Computed values

PET-OMat-S (machine-learned potential) predicts that In₂Ga₂Se₃Te (Fmm2, No. 42) (+1.8% shear strain between [010] and [001]) has an energy relative to the unstrained cell of 0.332 meV/atom and a shear stress of 0.196 GPa.
DFT (PBEsol) predicts that AgInW₂O₈ (P2/c, No. 13) (-2.4% biaxial strain in the (001) plane) has an energy relative to the unstrained cell of 8.945 meV/atom and a mean in-plane stress, positive in tension of -4.481 GPa.
PET-MAD-S 1.6 (machine-learned potential) gives MgBeZn₂S₄ (R3m, No. 160) (+2.4% uniaxial strain along [1-100]) an energy relative to the unstrained cell of 2.782 meV/atom and a uniaxial stress, positive in tension of 2.000 GPa.
CHGNet 0.3.0+D3(BJ) (machine-learned potential) gives Cs₂Ni₂Cl₃I₃ (Cm, No. 8) (-1% uniaxial strain along [001]) (remark: doubtful) an energy relative to the unstrained cell of 0.251 meV/atom and a uniaxial stress, positive in tension of -0.261 GPa.